[DFT (PBEsol)] fluorite-type LuH2 (Fm-3m), +1.5% biaxial strain in the (110) plane, other dimensions held: min. optical phonon freq. at Γ (imag. as negative) = 943.3 cm⁻¹
[DFT (PBE)] NbW (Cmmm), at 3 GPa: min. optical phonon freq. at Γ (imag. as negative) = 164.3 cm⁻¹